Calculated properties

When Si substituting for Al in Ni2CuAl in R-3m (12.5% Si) is calculated with GGA-PBEsol (remark: doubtful: the average over energy may be far from the value at the Fermi level itself, and can even change the other way), the electron spin polarization in an energy window around E_F is -13.22 %.
We ran HISS on Ag2La4HgSn in Pmmm and found that its average DOS within approximately ±0.4 eV of the Fermi level is 0.718 states/eV per atom.
When the (110) surface of Sc2RhZn in Fm-3m (6.9 Å film) is calculated with optB86b-vdW (remark: doubtful: it includes the strain energy of another functional's geometry), the surface formation energy is 1.52 J m⁻².
When CaMg5Se6 in C2/m, No. 12 is calculated with HSE, the closest atom–atom distance is 2.665 Å.
When V5Rh4Pd in P4/mmm is calculated with PET-OMAD-S (machine-learned potential), the bulk modulus is 229 GPa.
We ran TASK on a neutral vacant F site (Va_{F}) (12-fold site) in β2-Na2ThF6 (27-site supercell) and found that its total spin moment per cell is 1 Bohr magnetons and its largest local spin magnetic moment μ_spin is 0.216 Bohr magnetons.
When Tl substituting for Pb (site 4 of 4) in Pb4Sn2S3Se3 in P1 (1 in 8) is calculated with HSE, the calculated electronic gap between occupied and empty levels is 0.000 eV.
We ran r²SCAN on Ca2IrZn6 in P-3m1 and found that its V/N is 17.8 Å^3/atom.
We ran HSE on InGa4P3As2 in I-4m2, No. 119 and found that its calculated width of the largest electronic gap close to E_F is 1.690 eV and its calculated electronic gap between occupied and empty levels is 1.690 eV.
We ran GGA-PBEsol on Zn on the Cu site (Zn_{Cu}) in CaMg2Cu2 in I4/mmm, No. 139 (1 out of 10) and found that its substitution energy E_sub is -0.22 eV.
When Ti2Ag(100) in I4/mmm, No. 139 (5.8 Å thin film) is calculated with r²SCAN, the average DOS within approximately ±0.2 eV of the Fermi level is 1.422 states/eV per atom.
When a sheet of Zr2VSe6 in R-3 (2 layers) is calculated with HSE06+D3(BJ) (remark: doubtful), the CBM depth below vacuum is 5.49 eV.
We ran r²SCAN on Mn substituting for Ti in Mg2TiO4 in P4122 (1 in 4) and found that its total spin moment per cell is 3 Bohr magnetons and its largest local spin magnetic moment μ_spin is 2.861 Bohr magnetons.
We ran r²SCAN on Si on the In site (Si_{In}) in Sc6In2O in Fm-3m, No. 225 (1 out of 8) and found that its substitution energy E_sub is 0.07 eV.
When Cl on the N site (Cl_{N}) (next to 6 Mo) in TiMoAlN in P-3m1, No. 164 (1 out of 8) is calculated with r2SCAN+SOC, the average DOS within approximately ±0.4 eV of the Fermi level is 0.495 states/eV per atom.
When HfVO4(001) in Pmmm, No. 47 (10.0 Å thin film) is calculated with GGA-PBEsol, the work function Φ is 6.94 eV.